{"formula": "Si(100)-(2×1):H surface (one H per dimer atom) after substitution of Br for H at 5.1 sites/nm²", "case": "recoil ejection of SiBr from the surface, COM kick to SiBr along the outward normal, E_recoil = 17.54 eV, 3 Si-Si bonds to slab, group's Si at depth 2.08 Å from topmost atom, A_cell = 1.18 nm², T = 0 K, one run", "xc": "r2SCAN molecular dynamics", "magnetization integrated over the atomic spheres of the SiBr at 9.35 fs [μB]": 0.00, "magnetization integrated over the atomic spheres of the SiBr at 19.14 fs [μB]": 0.00, "magnetization integrated over the atomic spheres of the SiBr at 29.24 fs [μB]": 0.00, "magnetization integrated over the atomic spheres of the SiBr at 39.75 fs [μB]": 0.24, "magnetization integrated over the atomic spheres of the SiBr at 52.6 fs [μB]": 0.15, "magnetization integrated over the atomic spheres of the SiBr at 64.23 fs [μB]": 0.13}